Computed values

r2SCAN+rVV10 predicts that a Cl atom (bonded to Ti) of intact adsorbed TiCl4 on bare amorphous InGaZnO4 (coverage 0.86 per nm²) (remark: one small patch, and a learned potential made the glass) has a d_Cl-Ti of 2.20 Å and a height above the topmost non-hydrogen atom of the adsorbate-free surface of 2.5 Å.
r2SCAN+rVV10 gives a Cl atom (bonded to Ti of the surface) of reacted HCl (split into Cl (on Ti) and H (on Ti)) on bare TiN(100) (coverage 0.86 per nm²) (remark: other products may be lower) an adsorbate–surface Cl–Ti bond length of 2.33 Å and a height above the topmost non-hydrogen atom of the adsorbate-free surface of 2.4 Å.
r2SCAN+rVV10 predicts that a Cl atom (bonded to Ti of the surface) of the adsorbed product of the step HfCl4 → HfCl3* + Cl* on pristine anatase TiO2(101) (θ = 0.86 nm⁻²) (remark: the product may have lower forms) has an adsorbate–surface Cl–Ti bond length of 2.22 Å and a height above the topmost non-hydrogen atom of the adsorbate-free surface of 1.6 Å.
r2SCAN+rVV10 gives a Cl atom (in Cl3Ti; bonded to Ti, and to Ru of the surface; one of 2 alike) of the adsorbed product of the step TiCl4 → TiCl3* + Cl* on Ru(0001)-(2×2) with 0.25 ML of O in hcp sites (θ = 0.99 nm⁻²) (remark: the product may have lower forms) a d_Cl-Ti of 2.48 Å, an adsorbate–surface Cl–Ru bond length of 2.43 Å and a height above the topmost non-hydrogen atom of the adsorbate-free surface of 1.3 Å.
r2SCAN+rVV10 predicts that a Cl atom (bonded to Ti of the surface) of reacted TiCl4 (split into Cl3Ti (on Si and Ti) and Cl (on Ti)) on bare TiSi2 (001) substrate (C54 phase) (θ = 0.64 nm⁻²) (remark: the thin slab distorts; the surface is metastable, as it has a lower form; other products may be lower) has an adsorbate–surface Cl–Ti bond length of 2.27 Å and a height above the topmost non-hydrogen atom of the adsorbate-free surface of 2.4 Å.
r2SCAN+rVV10 gives a Cl atom (bonded to Ti, and to Hf of the surface; one of 2 alike) of intact adsorbed TiCl4 on hydroxyl-covered monoclinic HfO2(-111) with OH densities of 2.3 nm⁻² (terminal) and 2.3 nm⁻² (bridging) (θ = 0.76 nm⁻²) (remark: a bond of the surface opens) a d_Cl-Ti of 2.51 Å, an adsorbate–surface Cl–Hf bond length of 2.60 Å and a height above the topmost non-hydrogen atom of the adsorbate-free surface of 0.9 Å.